Calculated properties

Mg2Zn3SSe4 in R3m / DFT (r2SCAN) / average electron effective mass: 0.18 mₑ
Cd2Pb2STe3 in P3m1 / r2SCAN+SOC (remark: doubtful) / average electron effective mass: 0.38 mₑ
Mg2Zn2SnGeO8 in C2/m / r2SCAN+D3(BJ) / average electron effective mass: 0.28 mₑ
KAlS3 in Cmc21 / BEEF-vdW / average electron effective mass: 0.82 mₑ
Sr2GeSe3 in P-3m1 / DFT (r2SCAN) / average electron effective mass: 0.28 mₑ
bismuth selenoiodide (BiSeI) in P63mc / r2SCAN+D3(BJ) / average electron effective mass: 0.79 mₑ
Li2CaThTe4 in P2/m / DFT (r2SCAN) / average electron effective mass: 0.56 mₑ
YAgSSe in R-3m / rMS-RPBEl / average electron effective mass: 0.33 mₑ